Computed values

We ran r2SCAN+rVV10 on a Cl atom (bonded to 3 W of the surface; one of 3 alike) of reacted Si(nPr)Cl3 (split into C3H7Si (on W) and 3 × Cl (on W)) on clean W(110) (adsorbed at an areal density of 0.88/nm²) (remark: other products may be lower) and found that its length of the shortest bond from chlorine to surface tungsten is 2.49 Å, its longest adsorbate–surface Cl–W bond is 2.59 Å and its height above the topmost non-hydrogen atom of the adsorbate-free surface is 1.9 Å.